We ran rev-vdW-DF2//r2SCAN+rVV10 on the reaction RuO4 → RuO3* + O* at a full inhibitor layer of pyrrole (bound by pyrrole → C4H4N* + ½ H2; 3.9 per nm²), less one molecule per cell, on TiN (100), bare (1.78 nm² supercell) (remark: not checked against measurements; an unconfirmed saddle; the inhibitors move aside, over an unknown barrier) and found that its ΔETS (vs. separated reactants) is -4.45 eV and its shift of the transition-state energy by the inhibitor, inhibited less uninhibited surface, each at its best site is 1.17 eV.

We ran GGA-PBEsol on the band of the symmetric C-H stretch of CH3 bonded to Si (one mode per cell) at the reacting site after the step O-H* + SiMe2(NMe2)2 → O-SiMe(NMe2)2* + CH4 on α-cristobalite SiO2(101) slab bearing 4.9 single silanols (≡Si-OH) per square nanometer of surface (cell area 1.6 nm²) (remark: not checked against measurements; the product may have lower forms) and found that its infrared intensity per cell for polarization perpendicular to the surface is 1.5 km/mol.

We ran harmonic transition-state theory on rev-vdW-DF2 on the reaction TiBr4* + H* → TiBr3* + HBr* on Si/Ti-terminated C54-TiSi2(131) (axes a < b < c) (remark: this method missed its lab check on barriers; probably too high; only an estimate, as no saddle converged) and found that its log10 of the forward rate constant in site⁻¹ s⁻¹ at 200 °C and unit coverages is 0.8, its log10 of the forward rate constant in site⁻¹ s⁻¹ at 300 °C and unit coverages is 3.2, its log10 of the forward rate constant in site⁻¹ s⁻¹ at 400 °C and unit coverages is 5.0 and its base-10 logarithm of the per-site reverse rate constant in s⁻¹ at 300 °C and unit coverages is 13.1.

When Sc on B's site in h-BN [P63/mmc] is calculated with DD-RSH-CAM, the full width at half maximum of the emission band at 300 K for electron capture at charge +1 is 0.72 eV.

When the etch step (*Si)2GeF2 + HF(g) → (*Si)GeF3 + *SiH (HF breaking the Ge-Si back bond; once the site has reacted with 1 HF) on Si0.5Ge0.5(100)-(2×1), with one H on each dimer atom (at a site where one Ge atom starts bonded to F at 1.74, F at 1.76, Si at 2.39, Si at 2.39 Å, 1.22 nm² cell) is calculated with transition-state theory on r2SCAN+rVV10 (remark: this method missed its lab check on barriers; one random arrangement of the alloy), the base-10 logarithm of the forward rate per unoccupied site in s⁻¹, from the gas at 1 Torr, 25 °C is -19.7, the base-10 logarithm of the forward rate per unoccupied site in s⁻¹, from the gas at 1 Torr, 250 °C is -10.0, the base-10 logarithm of the forward rate per unoccupied site in s⁻¹, from the gas at 1 Torr, 600 °C is -4.7, the log10(k/s⁻¹) from the adsorbed state at 25 °C is -17.1, the log10(k/s⁻¹) from the adsorbed state at 250 °C is -4.4 and the log10(k/s⁻¹) from the adsorbed state at 600 °C is 2.4.

When GaN (gallium nitride) [P63mc, #186] (B4 structure, uniaxial strain εzz with z ⊥ (0001), εxx = εyy = 0) is calculated with RPBE, the true tensile stress at 1.2% strain is 3.95 GPa, the true tensile stress at 3% strain is 9.54 GPa, the true tensile stress at 6% strain is 17.5 GPa, the true tensile stress at 9% strain is 23.2 GPa, the true tensile stress at 12% strain is 25.4 GPa and the true tensile stress at 13.5% strain is 25.0 GPa.

We ran HSE on the hafnium interstitial (Hf_i) in diamond cubic silicon [Fd-3m, #227] (charge +1, spin 3/2, about Td symmetry, nucleus: Si with 4 Si at 2.36 Å, 8.06 Å from the atom with the most spin, mean of 24 alike) (remark: the isotropic part lacks core polarization) and found that its isotropic HFCC of ²⁹Si is -2.36 MHz and its b(²⁹Si) (A∥ = a + 2b) is -0.07 MHz.

We ran LAK + Landauer transport on Al-site Rh at a CsCl-type RhAl asymmetrical GB (Σ75, (3 -4 0)/(2 -11 10), 52.2°) (lowest-energy of the configurations sampled, 6.01 antisite atoms nm⁻²) (remark: the same calculation in r2SCAN missed its lab check on pure metals' clean boundaries; a lower structure may exist) and found that its specific resistance is 4.68 fΩ m², its average probability that an electron coming from the (3 -4 0) grain is reflected is 65.6 %, its average probability that an electron coming from the (2 -11 10) grain is reflected is 65.3 % and its G/A (Landauer) is 0.1398 ×10¹⁵ S/m².

We ran transition-state theory on HSE06-D3(BJ)//r2SCAN+rVV10 on the reaction Si2H6(g) → SiH3* + SiH3* (dissociative adsorption; SiH3 goes to the As atom and SiH3 to the Si atom) at the two atoms of one dimer (bare Si and bare As) on otherwise H-covered Si(001) with a (2×1) reconstruction (2.36 nm² surface cell) (remark: r2SCAN+rVV10 missed its lab check on barriers) and found that its log10 of the rate in s⁻¹ per unoccupied site for gas-phase reactant at 1 Torr crossing the barrier at 400 °C is 2.3, its log10 of the rate in s⁻¹ per unoccupied site for gas-phase reactant at 1 Torr crossing the barrier at 600 °C is 2.4, its log10 of the rate in s⁻¹ per unoccupied site for gas-phase reactant at 1 Torr crossing the barrier at 800 °C is 2.5, its log10 of the rate in s⁻¹ per unoccupied site for gas-phase reactant at 1 Torr crossing the barrier at 1000 °C is 2.6, its log10(k/s⁻¹) from the adsorbed state at 400 °C is 8.8 and its log10(k/s⁻¹) from the adsorbed state at 600 °C is 9.7.

We ran transition-state theory on HSE06-D3(BJ)//r2SCAN+rVV10 on MoCl5 adsorbed on a full inhibitor layer of (dimethylamino)trimethylsilane (bound by SiMe3(NMe2) + H* → SiC3H9* + C2H7N; 2.5 per nm²) on amorphous HfO2 with 6.7 OH/nm² (1.19 nm² supercell) (remark: not checked against measurements; one patch of a glass that a learned potential made; with estimated vibrations) and found that its activation energy of non-dissociative desorption at 400 °C (Arrhenius) is 0.80 eV, its log10 of the rate constant for non-dissociative desorption in s⁻¹ at 250 °C is 8.8, its log10 of the rate constant for non-dissociative desorption in s⁻¹ at 400 °C is 10.6 and its log10 of the rate constant for non-dissociative desorption in s⁻¹ at 550 °C is 11.7.

When the gas-phase dissociation Si(allyl)F3 → Si(allyl)F2 + F is calculated with ωB97M-V//ωB97X-D3(BJ) (remark: not checked against measurements), the dissociation energy at 0 K is 6.73 eV.

We ran r2SCAN+rVV10 on wurtzite GaN containing 41.7 at.% scandium relative to total cations ((0001) film, +1% biaxial strain, one Ga28Sc20N48 SQS) and found that its density is 4.860 g/cm³, its effective polar phonon frequency (⊥ c) is 529 cm-1 and its effective polar phonon frequency (∥ c) is 435 cm-1.

When the reaction Zn(OH)* + F* + H2O(g) → Zn(OH)2* + HF(g) at a top Zn atom (originally bonded to 4 F and 1 O) on fluorinated wurtzite ZnO(10-10) with 11.9 F/nm² (1.34 nm² surface cell) is calculated with HSE06-D3(BJ)//r2SCAN+rVV10 (remark: not checked against measurements; the surface is metastable, as it has a lower form), the ΔE of ligand uptake is 0.06 eV.

We ran DFT-LDA on o-ZrO2:Ge (Pca2₁, 6.25% of cations) with the dopants filling successive neighbouring cation planes stacked along [010] (Zr30Ge2O64 cell relaxed to zero stress, spatially uniform P reversal passing through the tetragonal configuration) (remark: the same calculation in r2SCAN+rVV10 missed its lab check; real films switch at far lower fields) and found that its intrinsic coercive field from max. dE/dP along the path, forward switching is 13.5 MV/cm and its intrinsic coercive field from the maximum slope of the switching path, backward is 13.4 MV/cm.

We ran RPBE on Ag5 cluster on Mo(110) (adsorption only, no surface reaction) (remark: the same calculation in r2SCAN+rVV10 missed its lab check) and found that its energy of the heaped or upright form less the flat-lying form is 0.78 eV.

When the asymmetric 48.6° grain boundary (2 -5 0)/(-14 -1 8) (Σ87) in fcc Cu is calculated with RPBE (remark: not checked against measurements), the γGB is 0.85 J/m².

We ran ωB97M-V//ωB97X-D3(BJ) on the gas-phase dissociative electron attachment e⁻ + Zr(NHMe)(OMe)3 → Zr(NHMe)(OMe)2 + OCH3⁻ (remark: not checked against measurements) and found that its 0 K thermochemical threshold energy is 3.35 eV.

We ran HSE06 on r2SCAN geometries on an O atom (bonded to 4 In; 3.85 Å from the defect) at an O vacancy holding two H (charge +2; as one H on metal and a hydroxyl; the missing O was bonded to 3 In; nearest metals In at 1.8 Å, In at 2.3 Å, In at 2.3 Å, In at 3.2 Å and In at 3.6 Å) in a-In–Ga–Zn–O with cation ratio In:Ga:Zn = 10:1:1 (remark: such values missed their lab check; a learned potential made the glass) and found that its ¹⁷O quadrupolar coupling constant C_Q is 2.70 MHz.

We ran HSE06 on r2SCAN+rVV10 geometries on Sm-doped monoclinic Hf0.5Zr0.5O2 (P21/c) with Sm on 6.25% of cation sites and charge-compensating vacancies on 1.56% of O sites (zero external stress, random alloy modelled by one Hf15Zr15Sm2O63 SQS) (remark: not checked against measurements; 4f levels left out) and found that its calculated E_gap (counting any defect levels) is 5.35 eV.

We ran r²SCAN on an In atom (neighbours O at 2.10, 2.18, 2.32 and 2.35 Å; H at 2.04 Å; nearest metal Ga at 2.95 Å; 1.84 Å from the defect) at an O vacancy holding one H (charge 0; as H on metal; the missing O was bonded to 1 In, 1 Ga and 1 Zn; nearest metals Ga at 1.7 Å, In at 1.8 Å, Zn at 2.1 Å, Ga at 3.5 Å and Zn at 3.6 Å) in a-In–Ga–Zn–O with cation ratio In:Ga:Zn = 1:4:1 (remark: a learned potential made the glass; it may ionize in a larger cell; this form is never the stable one in HSE06) and found that its Ns↑ − Ns↓ in the atom's PAW sphere is 0.055 electrons, its α minus β p-electron population in the atom's PAW sphere is 0.040 electrons and its d-orbital spin population in the atom's PAW sphere is 0.009 electrons.

We ran transition-state theory on optB88-vdW//r2SCAN+rVV10 on the reaction [C6H17N2Si]* + Hf(NEtMe)4 → NEtMe* + [C6H17N2Si]Hf(NEtMe)3* (Hf(NEtMe)4 = tetrakis(ethylmethylamido)hafnium) at a full inhibitor layer of bis(dimethylamino)dimethylsilane (bound by SiMe2(NMe2)2 → SiC6H17N2* + ½ H2; 1.9 per nm²), less one molecule per cell, on bare Ru(0001) surface (1.57 nm² slab cell, gas phase at 10 Pa) (remark: not checked against measurements; from a constrained structure, not a true saddle; with estimated vibrations) and found that its log10(k/s⁻¹) from the adsorbed state at 250 °C is -16.3.

When the asymmetric 35.4° grain boundary (1 -4 1)/(-11 -4 5) (Σ27) in fluorite CoSi2 is calculated with GGA-PBEsol (remark: not checked against measurements; may depend on the cell's size), the γGB is 1.34 J/m².

We ran PBE0-D3(BJ)//ωB97X-D3(BJ) on the reactant complex of the gas-phase ligand exchange MoH2Cp2 + Al(CH3)3 → MoH2(CH3)Cp + Al(CH3)2Cp (spin-zero state) (remark: not checked against measurements) and found that its enthalpy minus the summed enthalpies of the isolated reactants, all at 298 K is -74.1 kJ/mol.

When the gas-phase ion-pair formation e⁻ + TiOBr → TiO⁺ + Br⁻ + e⁻ is calculated with CCSD(T)//ωB97X-D3(BJ) (remark: not checked against measurements; some of this molecule's thresholds have a large triples correction), the 0 K thermochemical threshold energy is 7.61 eV.